First-principles data

When neutral iridium on the aluminum site in TaIrAl (space group P-62m) (27-atom supercell, elemental reference states) is calculated with r²SCAN, the energy of formation is -0.2 eV. We ran r²SCAN on neutral phosphorus on the aluminum site (site 2 of 4) in ordered AlP0.25As0.75 (space group Pmn2_1) (32-atom supercell, elemental reference states) and found that its energy of formation is 3.2 eV. When neutral antimony on the aluminum site (next to 4 Sb) in ordered AlP0.2Sb0.8 (space group I-4) (40-atom supercell, elemental reference states) is calculated with PBEsol+D3(BJ) (remark: doubtful: it includes the strain energy of another functional's geometry), the energy of formation is 1.5 eV. We ran MACE-MPA-0 (machine-learned potential) on a neutral O vacancy (site 2 of 3) in K2TaNbO6 (space group Imm2) (30-atom cell, from the pure elements) and found that its energy of formation is 5.2 eV. We ran GGA-PBEsol on a neutral Sb-on-In antisite (site 5 of 6) in In6AlAs2Sb5 (space group Cm) (42-atom cell, from the pure elements) (remark: doubtful: it relaxed to a cell whose proportions differ from the given one's by over 8%) and found that its energy of formation is 1.4 eV. We ran r²SCAN+rVV10 on neutral nickel on the sulfur site (site 2 of 4) in Zr2NiS4 (space group Cm) (35-atom supercell, elemental reference states) and found that its energy of formation is 4.3 eV. When neutral rhodium on the bismuth site in MgRh2BiO6 (space group R3) (40-atom supercell, elemental reference states) is calculated with GGA-PBEsol, the energy of formation is 1.4 eV. When a neutral Co-on-Fe antisite in Ti2FeCoSb2 (space group P-4m2) (24-atom cell, from the pure elements) is calculated with PET-OMat-S (machine-learned potential), the energy of formation is -0.8 eV. When a neutral rubidium vacancy defect in Rb2NaMnH6 (space group P-3m1) (60-atom supercell, elemental reference states) is calculated with r²SCAN+rVV10, the energy of formation is 1.5 eV. We ran GGA-PBEsol on a neutral silver vacancy defect (next to 6 Ag and 6 Al) in Ag4Al3 (space group Immm) (Ag-rich case, periodic cell with 35 atoms) and found that its energy of formation is 0.9 eV. When the neutral magnesium self-interstitial in Mg2Cd5ZnS8 (space group Cm) (32-atom supercell, elemental reference states) is calculated with BLYP (remark: doubtful: it includes the strain energy of another functional's geometry), the energy of formation is 1.8 eV. When a neutral calcium vacancy defect in CaRu2P2 (space group I4/mmm) (25-atom supercell, elemental reference states) is calculated with optB88-vdW (remark: doubtful: it includes the strain energy of another functional's geometry), the energy of formation is 3.1 eV. We ran r²SCAN+SOC on a neutral strontium vacancy defect (20-fold site) in Sr3Ag2Ga7 (space group C2/m) (36-atom supercell, elemental reference states) (remark: doubtful: it includes the strain energy of another functional's geometry) and found that its energy of formation is 2.3 eV. When neutral rubidium on the cesium site in CsRb2MgBr5 (space group Immm) (36-atom supercell, elemental reference states) is calculated with rVV10 (remark: doubtful: it includes the strain energy of another functional's geometry), the energy of formation is 0.3 eV. When the neutral calcium self-interstitial in Ca2ZrSnN4 (space group P2/m) (32-atom supercell, elemental reference states) is calculated with HSE (remark: doubtful: it includes the strain energy of another functional's geometry), the energy of formation is 7.1 eV. When a neutral gold vacancy defect (5-fold site) in Y2PdAu3Ga4 (space group P-4m2) (30-atom supercell, elemental reference states) is calculated with SevenNet-0 (machine-learned potential) (remark: doubtful: it relaxed to a cell whose proportions differ from the given one's by over 8%), the energy of formation is 1.0 eV. We ran r²SCAN on neutral cadmium on the tin site (site 2 of 2) in MgCd3Sn2O6 (space group Pm) (24-atom supercell, elemental reference states) (remark: doubtful: it includes the strain energy of another functional's geometry) and found that its energy of formation is 1.5 eV. We ran PET-OMat-S (machine-learned potential) on the neutral cobalt self-interstitial in CoIrSi4 (space group P4/mmm) (24-atom supercell, elemental reference states) and found that its energy of formation is -0.6 eV. When a neutral hafnium vacancy defect (next to 3 P) in Hf4Bi2AsP (space group P-3m1) (32-atom supercell, elemental reference states) is calculated with GGA-PBEsol, the energy of formation is 2.8 eV. We ran r²SCAN+D3(BJ) on a neutral interstitial fluorine atom in Hf2Pt2Se5Te3 (space group Pm) (24-atom supercell, elemental reference states) and found that its energy of formation is -2.2 eV. We ran r²SCAN on a neutral calcium vacancy defect in CaSb3 (space group C2/m) (Sb-rich case, periodic cell with 32 atoms) and found that its energy of formation is 1.1 eV. When a neutral interstitial hydrogen atom in beta-Hg (32-atom supercell, elemental reference states) is calculated with r²SCAN (remark: doubtful: it relaxed to a cell whose proportions differ from the given one's by over 8%), the energy of formation is 0.9 eV. We ran r²SCAN-L on a neutral interstitial carbon atom in Mg3ZrPt2 (space group Pmc2_1) (24-atom supercell, elemental reference states) (remark: doubtful: it includes the strain energy of another functional's geometry) and found that its energy of formation is 0.8 eV. When a neutral nitrogen vacancy defect (next to 2 Mo and 3 Ta) in Ta2MoN3 (space group Pmc2_1) (24-atom supercell, elemental reference states) is calculated with r²SCAN, the energy of formation is 2.1 eV. We ran GGA-PBEsol on a neutral Ni vacancy (site 5 of 6) in Pt5Ni6 (space group P1) (33-atom cell, Ni-rich) and found that its energy of formation is 1.4 eV. When a neutral oxygen vacancy defect in Ca2BiTaO6 (space group R-3) (30-atom supercell, elemental reference states) is calculated with GAM (remark: doubtful: it includes the strain energy of another functional's geometry), the energy of formation is 3.8 eV. We ran TM on a neutral interstitial copper atom in Cs2Rb2OBr2 (space group I4/mmm) (35-atom supercell, elemental reference states) (remark: doubtful: it includes the strain energy of another functional's geometry) and found that its energy of formation is 2.4 eV. When a neutral tellurium vacancy defect (next to 2 Cd and 2 Hg) in CdHg4Se3Te2 (space group Cm) (30-atom supercell, elemental reference states) is calculated with r²SCAN+D3(BJ) (remark: doubtful: it includes the strain energy of another functional's geometry), the energy of formation is 1.7 eV. When neutral indium on the palladium site (site 4 of 4) in Mg2Pd9In (space group P4/mmm) (24-atom supercell, elemental reference states) is calculated with GGA-PBEsol, the energy of formation is -0.9 eV. When neutral magnesium on the calcium site in CaMg4Rh (space group Pmma) (24-atom supercell, elemental reference states) is calculated with GGA-PBEsol, the energy of formation is 0.7 eV. We ran AM05 on a neutral ruthenium vacancy defect (next to 8 Ti) in Ti2Ru3Ga (space group P4/mmm) (24-atom supercell, elemental reference states) (remark: doubtful: it includes the strain energy of another functional's geometry) and found that its energy of formation is 3.2 eV. When neutral mercury on the barium site in RbBaHgBi (space group F-43m) (32-atom supercell, elemental reference states) is calculated with SevenNet-0 (machine-learned potential), the energy of formation is 2.0 eV.